Calculated properties

Task: estimate the LAK on r2SCAN geometries result for a Ga atom (bonded to 5 O at 1.83 to 2.18 Å) in amorphous InGaZnO4 of low density (5.53 g/cm³) (defect-free, quenched sample 2) (remark: such values missed their lab check; a learned potential made the glass).
Answer: ⁷¹Ga C_Q 20.9 MHz

Q: What does r2SCAN give for a Ga atom (bonded to 6 O; to 5 O without the defect; 3.77 Å from the defect) at an O vacancy holding one H (charge +1; as H on metal; the missing O was bonded to 3 Ga; nearest metals Ga at 1.9 Å, Ga at 2.2 Å, Ga at 2.3 Å, Ga at 3.3 Å and Ga at 3.7 Å) in Ga2O3 in the amorphous phase (remark: such values missed their lab check; a learned potential made the glass)?
A: The ⁷¹Ga C_Q is 28.1 MHz and the quadrupole asymmetry parameter η is 0.11.

Task: estimate the r2SCAN result for a Ga atom (bonded to 5 O at 1.90 to 2.01 Å) in a-In–Ga–Zn–O with cation ratio In:Ga:Zn = 1:2:1 (defect-free, melt-quenched sample 1) (remark: such values missed their lab check; a learned potential made the glass).
Answer: ⁷¹Ga C_Q 14.3 MHz and quadrupole asymmetry parameter η 0.51

Q: What does HSE06 on r2SCAN geometries give for a Ga atom (bonded to 4 O; 3.43 Å from the defect) at an O vacancy holding two H (charge 0; as two H on metals; the missing O was bonded to 1 In and 2 Ga; nearest metals Ga at 1.9 Å, Ga at 2.0 Å, In at 2.2 Å, In at 3.5 Å and Ga at 3.7 Å) in a-InGaO (In:Ga = 1:1) (remark: such values missed their lab check; a learned potential made the glass)?
A: The ⁷¹Ga C_Q is -15.2 MHz.

Q: What does r2SCAN give for a Ga atom (bonded to 4 O; 2.72 Å from the defect) at interstitial H (charge -1; as H on metal; nearest metals In at 1.8 Å, Ga at 2.7 Å, Ga at 2.7 Å, Zn at 2.8 Å and Zn at 2.9 Å) in a-In–Ga–Zn–O with cation ratio In:Ga:Zn = 1:3:2 (remark: such values missed their lab check; a learned potential made the glass; usually not the lowest form at this charge)?
A: The ⁷¹Ga C_Q is -18.5 MHz and the quadrupole asymmetry parameter η is 0.48.

Q: What does LAK on r2SCAN geometries give for a Ga atom (bonded to 5 O; 3.68 Å from the defect) at an O vacancy (charge 0; the missing O was bonded to 2 In and 2 Zn; nearest metals In at 1.7 Å, In at 2.2 Å, Zn at 2.2 Å, Zn at 2.6 Å and In at 3.4 Å) in a-In–Ga–Zn–O with cation ratio In:Ga:Zn = 4:2:3 (remark: such values missed their lab check; a learned potential made the glass)?
A: The ⁷¹Ga C_Q is 16.2 MHz.

Task: estimate the HSE06 on r2SCAN geometries result for a Ga atom (bonded to 5 O at 1.91 to 1.99 Å) in amorphous Ga-Zn oxide (Ga:Zn = 2:1) (defect-free, quenched sample 2) (remark: such values missed their lab check; a learned potential made the glass; the sign means little, as η is near 1).
Answer: ⁷¹Ga C_Q -10.3 MHz